Calculated properties

Q: What does r2SCAN meta-GGA give for tetragonal lead(II) titanate (remark: or more)?
A: The electron mass in the heaviest direction is 50 mₑ.

Q: What does r2SCAN+rVV10 give for RbAuI₃ (rubidium gold iodide) (C2/m, #12) (remark: or more)?
A: The electron mass in the heaviest direction is 50 mₑ and the greatest mass of either carrier in any direction is 50 mₑ.